DFT results

RuCl2(CO)3 on C2H5-precovered Ru(0001) (3.9 C2H5/nm²), A = 1.02 nm² by rev-vdW-DF2 -> shortest bond from adsorbate Ru to surface Ru 2.64 Å, shortest bond from adsorbate C to surface Ru 2.02 Å, shortest bond from adsorbate Cl to surface Ru 2.45 Å, longest Ru-C bond length within the adsorbate 2.09 Å, longest C-O bond length within the adsorbate 1.20 Å, longest Ru-Cl bond length within the adsorbate 2.70 Å